First-principles data

Si3Ti5 in P63/mcm, no. 193, V_Si–S complex, S coordinated by 9 Ti and 2 Si, vacancy formation energy included, S referenced to S2 gas and removed Si to elemental Si; RPBE on rescaled r2SCAN geometries (remark: not checked against measurements); solution energy E_sol excluding zero-point energy: -0.92 eV; solution energy including r2SCAN zero-point energy: -0.89 eV
the reaction NH3* → NH2* + H* on Mo(110) precovered with 2.3 acac per nm², 1.75 nm² cell, acac: acetylacetonate; RPBE//rev-vdW-DF2 (remark: the layer has a lower arrangement that the search missed; any barrier to entering the layer is left out); transition-state energy referenced to the vapour-phase reactant: 0.54 eV
wurtzite AlN, Zn_Al, charge +1, spin 1, about Cs symmetry, nucleus: N with 4 Al at 1.88 to 1.91 Å, 2.98 Å from the atom with the most spin, mean of 3 alike; r2SCAN on HSE06 geometries; quadrupolar coupling constant C_Q for nitrogen-14: 0.35 MHz; Voronoi atomic spin population ρ: 0.051 electrons
4H-CSi, (Ti_Si + Cl_C) complex, 4H polytype, charge 0, spin 1/2, on the quasi-cubic site of C and the quasi-cubic site of Si, about Cs symmetry, nucleus: Si with 4 C at 1.83 to 1.90 Å, 3.23 Å from the atom with the most spin, mean of 2 alike; PBEsol on HSE06 geometries (remark: the ground state is unsure); Voronoi atomic spin population ρ: 0.007 electrons
α-cristobalite SiO2(101) at a hydroxyl coverage of 4.9 nm⁻² (one OH per silanol Si), reaction O-H* + La(iPrCp)3 → O-La(iPrCp)2* + iPrCpH (first ligand exchange), cell area 1.63 nm²; r2SCAN+rVV10 (remark: crowded by its periodic images); zero-point vibrational energy (ZPVE) correction to the barrier from the adsorbed state: -0.14 eV; ZPE correction to the TS energy (relative to separated reactants): -0.13 eV
rhombohedral FOY, Nb_Y; DD-RSH-CAM; Nb–O nearest-neighbour bond length for charge +2: 1.86 Å; distance of the Nb atom from the lattice site, charge +2: 0.22 Å; Nb–O nearest-neighbour bond length for charge +1: 1.93 Å; distance of the Nb atom from the lattice site, charge +1: 0.18 Å; Nb–O nearest-neighbour bond length for charge 0: 2.17 Å; distance of the Nb atom from the lattice site, charge 0: 0.03 Å
O vacancy with added H near the interface of SiO2 on the polar faces of 4H-SiC (model 3), 0.8 Å deep in amorphous SiO2 measured from interface 1, SiO2 on the (0001) Si face of 4H-SiC; DFT-HSE06 (remark: one site in one model); net spin magnetic moment in charge state +1: 0.00 μB; distance from the H atom to its nearest bonded neighbor, Si, in the +1 charge state: 1.588 Å; IAO partial charge on H (charge state +1): -0.19 e
Si-Si bond rupture of SiH(OH)-Si under attack by HF2⁻ (with NH4⁺) in aqueous solution, on an edge of a ten-atom cage of silicon with H caps, as on a (100) face (cluster model), 3 additional explicit water molecules, 1 M preassociated etchant, associative pathway; ωB97M-V/SMD//B3LYP-D4 (remark: this method missed its lab check; the change with temperature is unreliable); activation free energy at 80 °C (largest rise from the reactants or any earlier minimum): 72.4 kJ/mol; log₁₀(k_TST/s⁻¹) per bond (80 °C, [preassociated etchant] = 1 M): 2.2
CHOH adsorbed on Mo/Si-terminated tetragonal MoSi2(110); rev-vdW-DF2; adsorbate net charge from Bader charge analysis: -1.30 e; adsorption-induced work function shift Δφ for a surface area of 1.25 nm² per adsorbate: -0.30 eV; top harmonic vibrational frequency of the adsorbed species: 3549 cm⁻¹
clean (111) surface of iridium, C atom (bonded to 3 H and N) of intact adsorbed HNEtMe, adsorbed at a surface density of 0.98 × 10¹⁴ per cm²; r2SCAN ΔSCF on r2SCAN+rVV10 geometries (remark: not checked against measurements); core-level C 1s binding-energy shift (relative to C bonded to 3 H and N in gaseous HNEtMe, after adding the adsorbate-free surface's work function): -0.37 eV; initial-state part of the C 1s shift (relative to C bonded to 3 H and N in gaseous HNEtMe, after adding the adsorbate-free surface's work function): 2.02 eV; final-state (screening) part of the C 1s shift (relative to C bonded to 3 H and N in gaseous HNEtMe, after adding the adsorbate-free surface's work function): -2.39 eV
reaction CH3CH(CH3)OH* → CH3CH(CH3)O* + H* on Ru(0001) precovered with 2.9 TMM per nm², 1.02 nm² cell, tmm: trimethylenemethane; optB88-vdW//rev-vdW-DF2 (remark: the same calculation in rev-vdW-DF2 missed its lab check on clean surfaces' barriers); reaction barrier measured from the adsorbed reactant: 1.06 eV; transition-state energy referenced to the vapour-phase reactant: 0.61 eV
monoclinic HfO2 in P21/c, Ba on Hf's site next to S on O's site, charge -2, on the O site with 3 Hf at 2.04 to 2.14 Å, atom: Ba with 6 O at 2.37 to 2.67 Å and 1 S at 2.87 Å, part of the defect; r2SCAN ΔSCF (remark: such values missed their lab check, which had only other elements); Ba 3d binding energy minus that of barium substituting for hafnium in charge state -2: 0.08 eV; initial-state term of ΔE_B(Ba 3d) (reference: Ba on the Hf site, defect charge -2): 0.17 eV; final-state relaxation contribution to the Ba 3d BE shift (reference: Ba on the Hf sublattice at charge -2): -0.09 eV
antiparallel bilayer of GaSe-type InTe sliding from AbbA BaaB to AbbA CbbC stacking, stacking listed bottom to top, anions in uppercase; optB86b-vdW (remark: not checked against measurements; sensitive to the choice of valence shells); interlayer binding energy (in AbbA CbbC stacking): 18.59 meV/Å²; sliding barrier out of AbbA CbbC stacking: 31.10 meV per unit cell; sliding barrier per area (out of AbbA CbbC stacking): 1.934 meV/Å²; sliding barrier per unit cell out of AbbA BaaB stacking: 20.72 meV per unit cell; peak interlayer shear stress (out of AbbA CbbC stacking): 394 MPa
KNbO3 with the perovskite structure, (111) film, +2% equibiaxial in-plane strain, Cm phase, pseudocubic axes labelled so that a ≤ b ≤ c; r2SCAN+rVV10 (remark: not checked against measurements); cell parameter a: 4.041 Å; lattice parameter b: 4.050 Å; c-axis length: 4.050 Å; formula-unit volume: 66.24 Å3; average bond angle at anions shared by neighboring octahedra: 170.2 degrees; max. cell-angle deviation from 90°: 1.2 degrees
third saddle point in the aqueous-phase reaction of F⁻ with the W-O bond of WO2(OH)-OWO2OH (WO3 cluster model), 4 further explicit waters, etchant at 1 mol/L, a path on which the metal first binds the new group; at this point: W-O breaks; ωB97M-V/SMD//B3LYP-D4; WBI(W–O_leaving): 0.03; IAO-derived charge of the tungsten center: 2.13 e; net atomic charge of the leaving O from IAO population analysis: -0.85 e
a-Ga-Zn-O (cation ratio Ga:Zn = 1:5), Zn atom (bonded to 3 O; 3.62 Å from the defect) at an O vacancy (charge +2; the missing O was bonded to 4 Zn; nearest metals Zn at 1.6 Å, Zn at 1.9 Å, Zn at 2.2 Å, Zn at 2.5 Å and Zn at 3.1 Å); DFT-r2SCAN (remark: not checked against measurements; a learned potential made the glass; includes a lasting rearrangement of the glass; without the cell's charged background, about 0.2 eV higher per unit of positive charge; with the core hole its sign may differ); initial-state zinc 1s core-electron binding energy minus its mean value in the film without defects: 0.55 eV; Zn 1s BE shift (initial state only, same atom, defective minus pristine): -0.26 eV
the gas-phase reaction Rh(iPr-amd)3 + NH3 → Rh(NH2)(iPr-amd)2 + HiPr-amd, iPr-amd: N,N'-diisopropylacetamidinato; transition-state theory on ωB97M(2)//PBE0-D3(BJ) (remark: not checked against measurements; the saddle lies below the separated products; the barrier from the reactants' complex may be much higher); log10(k_obs/s⁻¹) under pseudo-first-order conditions, 100 Pa co-reactant, 300 °C: -1.2; log10(k_obs/s⁻¹) under pseudo-first-order conditions, 100 Pa co-reactant, 400 °C: 0.7
cubic O3Sc2, (Zr_Sc + F_O) complex, 0 charge state, on the scandium site with 6 oxygen neighbors between 2.08 and 2.16 Å; DFT-r2SCAN; Bader charge on a single O atom at 4.4 Å from the defect centre: -1.38 e; Bader charge on a single Sc atom at 4.4 Å from the defect centre: 2.00 e; Bader charge on a single Sc atom at 4.5 Å from the defect centre: 1.94 e; Bader charge on a single O atom at 4.6 Å from the defect centre: -1.37 e
beta-Ga2O3 in C2/m, no. 12, Mn_Ga, octahedral Ga site, neutral charge state with 4 unpaired electrons; DFT-r2SCAN; distance of the manganese atom from its nominal lattice position: 0.02 Å
F_O in amorphous In-Ga-Zn-O (In:Ga:Zn = 1:1:4), O site, first shell in the undefected cell: 2 Zn at 1.97, 1.97 Å + 2 In at 2.08, 2.48 Å; HSE06 (relaxed in HSE06) (remark: a learned potential made the glass; not checked against measurements; one site in one model); Fermi level, counted upwards from the conduction band minimum, at which the ion takes two electrons and parts into a neutral O vacancy and a distant ion (charge +1): 0.43 eV
lone O adatom on bare wurtzite ZnO(10-10); r2SCAN+rVV10; shortest distance to an O atom at the most stable adsorption site: 1.51 Å; height above the topmost atom of the clean surface at the most stable adsorption site: 1.15 Å; q_Bader at the most stable adsorption site: -0.58 e; adatom spin moment magnitude (Hirshfeld) at the preferred adsorption site: 0.00 μB
adsorbate-free β-Si3N4(0001) surface, band of the C-H stretch of CH3 bonded to two Si (the highest in wavenumber of 3 such; one mode per cell) at the reacting site after the step SiMe3(NMe2) → SiMe3* + NMe2*, 1.5 nm² surface cell; DFT-PBEsol (remark: not checked against measurements; the product may have lower forms); per-cell infrared absorption intensity for light polarized normal to the surface: 0.9 km/mol
ZB InP, (Sn_In + O_P) complex, minimum-energy configuration at every charge state; DFT-r2SCAN; lowest principal elastic dipole moment at charge 0 (positive sign: defect expands the lattice): -11.1 eV; middle principal value of the elastic dipole tensor P_ij at q = 0 (positive = expands the crystal): -11.1 eV; maximum eigenvalue of the elastic dipole tensor P_ij for q = 0 (positive = expansive): 2.1 eV
the reaction CF3C(O)CHC(CF)O* → CF2C(O)CHC(CF)O* + F* on Al/Cu-terminated η2-CuAl(001) (axes b < c < a); RPBE//rev-vdW-DF2 (remark: not checked against measurements); ΔE of reaction with adsorbates at infinite separation: -1.03 eV